Simulation summary

BaLaAgO3 (space group P21/m), at 300 K by r2SCAN -> phonon thermal conductivity 2.2 W/(m·K), κ_lat without phonon-isotope scattering 2.2 W/(m·K), lattice thermal conductivity of a polycrystal with 100 nm grains 1.8 W/(m·K), lattice heat diffusivity 1.2 mm²/s, CV 1.79 MJ/(m³ K), heat-capacity-weighted anharmonic linewidth (% of frequency) 3.6
GdLi3Sb2 (space group P-3m1), at a temperature of 600 K by r2SCAN -> frequency at 50% cumulative lattice thermal conductivity 47 cm-1, frequency at 90% cumulative lattice thermal conductivity 77 cm-1
PrB3O6 (space group C2/c), at 600 K by r2SCAN -> median vg (heat carriers, highest-κ direction) 3.2 km s⁻¹, τ_median of heat carriers along the axis of largest κ 0.60 ps
C6H4N10S2Zn (space group C2/c), free carriers (electrons) by HSE06 + SOC -> thermopower at 300 K for a doping level of 1e+18 cm⁻³ -600 μV K⁻¹, thermopower at 300 K for a doping level of 1e+19 cm⁻³ -402 μV K⁻¹, thermopower at 300 K for a doping level of 1e+20 cm⁻³ -212 μV K⁻¹, thermopower at 300 K for a doping level of 1e+21 cm⁻³ -68 μV K⁻¹
Ag2ZnFeF7 (space group Imma) by r2SCAN+U -> rms vibrational amplitude of Fe in the a direction at 298 K 0.077 angstrom, RMS atomic displacement (Fe, b axis, 298 K) 0.084 angstrom, u_rms,∥c(Fe, 298 K) 0.095 angstrom, rms vibrational amplitude of F in the a direction at 298 K 0.132 angstrom, RMS atomic displacement (F, b axis, 298 K) 0.149 angstrom, u_rms,∥c(F, 298 K) 0.150 angstrom
perovskite HfSrS3 by r2SCAN -> mean Sr on-site force constant 69 N/m, mean Hf on-site force constant 170 N/m, mean S on-site force constant 112 N/m
Mo3WTe2Se6 (space group P3m1) by r2SCAN+rVV10 -> W-projected mean phonon frequency 161 cm-1, Mo-projected mean phonon frequency 223 cm-1, Te-projected mean phonon frequency 145 cm-1, Se-projected mean phonon frequency 189 cm-1
SrPdF4 (space group I4/mcm) by r2SCAN (remark: By 300 K the gap moves by over half of itself, which is too much for a theory of second order) -> large-polaron binding energy for holes 389 meV, electron Fröhlich polaron binding energy 232 meV
TiSiO4 (space group F-43m) by r2SCAN (remark: has imaginary modes) -> max. polar LO freq. 1138 cm-1
ABW-type AlCsSiO4, hole carriers by r2SCAN + SOC -> thermopower at 300 K for a doping level of 1e+18 cm⁻³ 737 μV K⁻¹, thermopower at 300 K for a doping level of 1e+19 cm⁻³ 539 μV K⁻¹, thermopower at 300 K for a doping level of 1e+20 cm⁻³ 344 μV K⁻¹, thermopower at 300 K for a doping level of 1e+21 cm⁻³ 163 μV K⁻¹
K2B6H6 (space group Fm-3m), free carriers (electrons) by HSE06 + SOC -> thermopower at 300 K for a doping level of 1e+18 cm⁻³ -602 μV K⁻¹, thermopower at 300 K for a doping level of 1e+19 cm⁻³ -404 μV K⁻¹, thermopower at 300 K for a doping level of 1e+20 cm⁻³ -216 μV K⁻¹, thermopower at 300 K for a doping level of 1e+21 cm⁻³ -93 μV K⁻¹
SnS (space group P-1), hole carriers by r2SCAN + SOC (remark: The undoped crystal's own electrons and holes change the coefficient by 10 μV/K or more up to 10¹⁸ per cm³ at 900 K, and the second set's often at heavier doping and lower temperature too. Those values hang on the gap, and on giving electrons and holes the same relaxation time. r2SCAN usually makes a gap too narrow. HSE06 gives these bands a gap of 0.99 eV) -> thermopower at 900 K for a doping level of 1e+18 cm⁻³ 320 μV K⁻¹, thermopower at 900 K for a doping level of 1e+19 cm⁻³ 410 μV K⁻¹, thermopower at 900 K for a doping level of 1e+20 cm⁻³ 228 μV K⁻¹, thermopower at 900 K for a doping level of 1e+21 cm⁻³ 88 μV K⁻¹
Ga2Rb2P2S9 (space group Pmn21) by r2SCAN and r2SCAN+rVV10 -> ion-clamped dielectric constant 3.91, phonon contribution to the static permittivity 2.31, refraction index 1.98, birefringence 0.037, optical reflectivity at photon energies below Eg 0.108, clamped-ion polarisability 47.4 Å³ per formula unit
Zn2Ge2AsP3 (space group C2) by HSE06 + SOC -> Seebeck coefficient at zero doping and 900 K with 1/τ(E) ∝ DOS(E) 310 μV K⁻¹
WMn3O6 (space group R-3), at a temperature of 300 K by r2SCAN+U -> phonon frequency below which 50% of the heat is carried for a grain size of 100 nm 58 cm-1, phonon frequency below which 90% of the heat is carried for a grain size of 100 nm 237 cm-1
BaHgO2 (space group R-3m) by r2SCAN -> max. polar LO freq. 707 cm-1